crystal, symmetry, method, remark, result
HfSiTi, "P-62m, No. 189", DFT (PBEsol), -, intrinsic resistivity at 300 K 26.6 micro-ohm cm
Ga2KNaSi2, "P4mm, No. 99", r2SCAN meta-GGA, -, cell volume per atom 23.4 Å3/atom
CdLaY, "Cmcm, No. 63", DFT (PBEsol), -, incompressibility 44 GPa
Mg2La2CuAgP4, Cm, SCAN+rVV10, doubtful: it includes the strain energy of another functional's geometry, formation enthalpy -1.04 eV atom⁻¹